Q: What does PBE+D3(BJ) give for 2H-WSe2 (biaxial ε_∥ = +2.4%, (0001) plane)?
A: The strain normal to the (0001) plane is -0.894 %.